Computed values

LAK on r²SCAN geometries run on amorphous InGaZnO4 of low density (4.75 g/cm³), Ga atom (bonded to 4 O at 1.84 to 1.86 Å), defect-free, quenched sample 3 (remark: such values missed their lab check; a learned potential made the glass) finished: ⁷¹Ga QCC (C_Q) = -4.2 MHz